compound & case & method & remark & result \\
\hline
the reaction Cu(acac)2* → Cu(acac)* + acac* on Al-terminated θ-CuAl2(001) precovered with 5.5 CH3 per nm² & 1.83 nm² cell, acac: acetylacetonate & r²SCAN+rVV10//rev-vdW-DF2 & the same calculation in rev-vdW-DF2 missed its lab check on clean surfaces' barriers; a bond is so stretched that an adsorbate may be little more than its pieces; the layer rearranges into a higher form than its reference, and a lower one may exist; the saddle has no imaginary mode on a rigid slab; the surface itself rearranges & transition-state energy relative to the adsorbed reactant 0.48 eV \\
Cd solute at the (10-11)[1-210] symmetrical tilt grain boundary in hcp Ti & on a Ti site at a distance of 2.1 Å from the grain boundary plane, 1 solute atom per 0.78 nm² of boundary & DFT (r2SCAN) & this method missed its lab check & solute segregation energy, referenced to a substitutional site in bulk Ti (negative values favour segregation) -0.11 eV \\
isolated system of one neutral lithium atom and one neutral krypton atom & collision: head-on, energy: CM frame, electronic state: lowest found & scalar-relativistic MP2 & not checked against measurements & distance of closest approach r0 at E = 1 eV 1.957 Å; distance of closest approach r0 at E = 3 eV 1.660 Å; distance of closest approach r0 at E = 10 eV 1.342 Å; distance of closest approach r0 at E = 30 eV 1.039 Å; distance of closest approach r0 at E = 100 eV 0.709 Å; distance of closest approach r0 at E = 300 eV 0.4883 Å \\
TiCl4 adsorption on GaN(0001) covered by NH2 on 0.75 and NH3 on 0.25 of the top Ga atoms & adsorbed as the whole molecule, 0.95 per square nanometre & RPA@PBEsol//r²SCAN+rVV10 & not checked against measurements; the slab has an unscreened polarization field & E_slab+ads − E_slab − E_ads,free -0.31 eV \\
amorphous Al2O3 with 7.2 OH per nm² & GaCl3 adsorbed on a full inhibitor layer of (dimethylamino)trimethylsilane (bound by SiMe3(NMe2) + H* → SiC3H9* + C2H7N; 2.7 per nm²), less one molecule per cell,, 1.11 nm² cell, gas at 10 Pa & transition-state theory on rev-vdW-DF2//r²SCAN+rVV10 & not checked against measurements; one patch of a glass that a learned potential made; the slab has a lower form; with estimated vibrations & log10(θ) at adsorption-desorption equilibrium for the intact molecule, 250 °C, reactions ignored 0.0 \\
wurtzite AlN with 16.7% B and 16.7% Y on the cation sublattice & unstressed single-domain crystal, disorder represented by a single Al32B8Y8N48 quasirandom cell & r²SCAN+rVV10 & - & frozen-ion piezoelectric constant e33 -0.45 C/m2; internal-strain contribution to the piezoelectric constant e33 2.27 C/m2; elastic stiffness coefficient C33, clamped-ion contribution 442 GPa \\
Rh(111) with one Rh atom 2.2 Å below the surface replaced by Zn & - & rev-vdW-DF2 & this method missed its lab check on pure metals & substitution energy of Zn for Rh relative to bulk Zn and bulk Rh -0.53 eV; segregation energy ΔE_seg referenced to a like site 4.3 Å beneath the surface (negative values favour this site) -0.30 eV \\
amorphous SiOCN with 11% H (modelled as Si40O40N18C10H14) & reaction Si-N + HF → Si-F + H-N of one molecule with one Si-N bond, at one 1.73 Å bond picked for a low transition state, with the attacked Si bonded to 3 O and 1 N, and the leaving N to 1 H and 2 Si at angles of 116° and 116° to the bond, at the transition state & r²SCAN+rVV10 & the glass is a bond-switching model; the highest of 2 saddles & imaginary frequency ν‡ with the rest of the glass network frozen 136 cm⁻¹; interatomic distance from the attacked Si center to the leaving-group N 1.86 Å; Si–F distance (attacked atom to the molecule's F) 2.25 Å; r(F_mol···H_transferred) 1.72 Å; distance d(N–H) between the leaving and transferred atoms 1.04 Å \\